- HCl attack on a Zr(OH)3-OZr(OH)3 cluster representing ZrO2 with Zr–O bond rupture in aqueous medium, 3 further explicit waters, etchant at 1 mol/L, its parts already together, a path on which the metal first binds the new group: LC-ωPBE-D3(BJ)/SMD//B3LYP-D4 (remark: this method missed its lab check; the metal has fewer neighbors than in many solids, so may react far more easily than its film; the metal may hold too few waters; ωB97M-V's barriers on metals are below measured ones; forms with a further bridge, which can be much lower, were left out) free energy of activation ΔG_act (25 °C, max. rise from reactants or any prior minimum) 48.6 kJ/mol, log10 of the pseudo-first-order Eyring rate constant per bond in s⁻¹ at 25 °C and 1 mol/L preassociated etchant 4.3
- fcc Cu Σ5 (310)[001] symmetric tilt grain boundary with Cl segregant, substituting for Cu, 1.24 solute atoms per nm²: LAK + Landauer transport (remark: the same calculation in r2SCAN missed its lab check on pure metals' clean boundaries; may not be converged) segregation-induced change in GB specific resistance 0.167 fΩ m², AR 0.324 fΩ m², mean electron reflectivity 27.0 %, Landauer–Büttiker conductance per unit area 0.8329 ×10¹⁵ S/m²
- Mo(HF)(NH)F4 adsorbate on the mixed molybdenum/nitrogen termination of beta-Mo2N(001): rev-vdW-DF2 (remark: a bond is so stretched that an adsorbate may be little more than its pieces; some starts fell apart, so it may be short-lived) net Bader charge of the adsorbate -1.29 e, work function change upon adsorption at one adsorbate per 1.08 nm² 0.86 eV, largest harmonic frequency of the adsorbed species 3498 cm^-1
- pristine W(110), inhibitor layer of pyridine (bound by pyridine → C5H4N* + ½ H2), 1.48 nm² cell, 0.7 molecules per nm²: r2SCAN+rVV10 work function Φ 4.54 eV
- RuO2* → RuO* + O* step on ruthenium/silicon-terminated CsCl-type RuSi(110): rev-vdW-DF2 (remark: the barrier may be too low, as DFT didn't follow the whole path; the barrier may be far too high, as the path may not begin at the reactant's lowest pose) breaking Ru-O bond distance at the TS 2.85 angstrom, ν‡ (magnitude of the imaginary frequency, fixed slab) 112 cm^-1, net charge on the adsorbate at the saddle point (Bader partitioning) -1.97 e, zero-point energy contribution to the forward activation barrier -0.04 eV
- B-Nb2O5 (space group C2/c), interstitial B: HSE06 r_min(B–O), charge state q = +3 1.38 angstrom, r_min(B–O), charge state q = +2 1.37 angstrom, r_min(B–O), charge state q = +1 1.37 angstrom
- InGaZnO4 in the amorphous state, O atom (bonded to 2 In and 1 Ga; 3.38 Å from the defect) at an O vacancy holding one H (charge -1; as H on metal; the missing O was bonded to 1 In, 1 Ga and 1 Zn; nearest metals In at 1.6 Å, Ga at 1.7 Å, Zn at 2.5 Å, Zn at 2.7 Å and Ga at 3.7 Å): HSE06 on r2SCAN geometries (remark: such values missed their lab check; a learned potential made the glass; metals trap two of the electrons, and in HSE06 such forms are almost never as stable as charge +1) ¹⁷O NMR quadrupolar coupling parameter C_Q 5.97 MHz
- cubic Ir (space group Fm-3m), B at a vacancy trap site, B next to 5 Ir: r2SCAN nearest B–Ir separation 2.06 angstrom, d(B–V_Ir) with the vacancy at the nearest ideal Ir site 1.33 angstrom
- 4H-SiC, defect pair of interstitial N and interstitial O, 4H polytype, charge 0, spin 1/2, about Cs symmetry, nucleus: O with 1 C at 1.36 Å and 3 Si at 1.81 to 2.10 Å, part of the defect, 2.11 Å from the atom with the most spin: PBEsol on HSE06 geometries (remark: this charge is never the stable one) ¹⁷O Fermi contact term -3.56 MHz, ¹⁷O dipolar hyperfine coupling T (A∥ = a_iso + 2T) -16.4 MHz, nuclear quadrupole coupling constant of ¹⁷O -7.09 MHz, N↑ − N↓ in the atom's Voronoi cell 0.089 electrons
- substitutional Cl on Sc sites at the Σ5 (210)[001] STGB in L1₂ Al3Sc, 0.89 solute atoms per nm²: RPBE (remark: not checked against measurements) lowest segregation energy relative to the same kind of site in bulk Al3Sc (negative if bound) -1.02 eV
- bilayer of MoSSe (Se-Mo-S from the bottom) on WSe2 in AbA AcA stacking, sites lettered from the bottom, anions in capitals, strained to a common lattice: rev-vdW-DF2 (remark: not checked against measurements) dipole potential step (upper vacuum relative to lower vacuum) -753.1 mV
- TiRuSi (space group Ima2), r2SCAN structure, axes c < a < b: LAK + Boltzmann transport with a constant mean free path (remark: the same calculation in r2SCAN missed its lab check; a component's sign depends on the scattering that is assumed; so anisotropic that a polycrystal's value can lie far from the mean) ordinary RH (B ∥ a, B → 0, 295 K) -0.954 ×10⁻¹⁰ m³/C, weak-field ordinary Hall coefficient at 295 K with the magnetic field along the b axis 6.04 ×10⁻¹⁰ m³/C, low-field ordinary Hall coeff. (295 K, B ∥ c, n-type negative) -13.0 ×10⁻¹⁰ m³/C, direction-averaged ordinary low-field Hall coefficient RH at 295 K (negative for electrons) -2.63 ×10⁻¹⁰ m³/C
- beta-Si3N4 (space group P63/m), C on Si's site next to C on Si's site, charge -1, spin 1/2, about C1 symmetry, nucleus: Si with 4 N at 1.73 to 1.78 Å, 2.99 Å from the atom with the most spin: HSE06 (remark: this charge is never the stable one; the isotropic part lacks core polarization) ²⁹Si Fermi contact term -41.1 MHz, anisotropic part b of the silicon-29 hyperfine interaction (where A∥ = a + 2b) -2.69 MHz
- H/Ge(110) at a coverage of one H on every top-layer Ge atom, etch step (*Ge)(*GeH)2GeH + HCl(g) → (*Ge)(*GeH)GeHCl + *GeH2 (HCl breaking the Ge-Ge chain bond), 1.36 nm² cell: transition-state theory on HSE06-D3(BJ)//r2SCAN+rVV10 with a ωB97M-V cluster correction (remark: r2SCAN+rVV10 missed its lab check on barriers) log10 of the rate of passage through the TS in s⁻¹ per free site from the gas-phase reactant at 1 Torr and 25 °C -30.4, log10 of the rate of passage through the TS in s⁻¹ per free site from the gas-phase reactant at 1 Torr and 250 °C -15.8, log10 of the rate of passage through the TS in s⁻¹ per free site from the gas-phase reactant at 1 Torr and 600 °C -7.9, log10(k/s⁻¹) for barrier crossing from the adsorbed state at 25 °C -23.4
- gaseous SnHBr3⁺, doublet, cation of: tribromohydridotin: ωB97X-D3(BJ) lowest spin population on an individual bromine atom from Hirshfeld analysis 0.00, highest Br Hirshfeld spin population 0.50
- low-k organosilicate glass (SiCOH) with a 1:1 CH3:Si ratio (Si22C22O33H66 supercell), reaction Si-CH3 + HF → Si-F + CH4 of one molecule with one Si-CH3 bond, at one 1.84 Å bond picked as typical, with the attacked Si bonded to 3 O and 1 C, and the leaving C to 3 H and 1 Si at angles of 109°, 111° and 113° to the bond: transition-state theory on r2SCAN+rVV10 (remark: not checked against measurements; the glass is a bond-switching model; no tunnelling or back reaction) pre-exponential factor including the ZPE term at 25 °C (log10 of the value in s⁻¹) 13.4, intrinsic rate constant at 400 °C with the molecule in place at the bond (log10 of the value in s⁻¹) -1.3, base-10 logarithm of the per-bond reaction rate in s⁻¹ under equilibrium with the gas phase (p = 1 bar, T = 400 °C) -4.7, pre-exponential factor including the ZPE term at 400 °C (log10 of the value in s⁻¹) 12.5, intrinsic rate constant at 900 °C with the molecule in place at the bond (log10 of the value in s⁻¹) 4.3, base-10 logarithm of the per-bond reaction rate in s⁻¹ under equilibrium with the gas phase (p = 1 bar, T = 900 °C) -0.2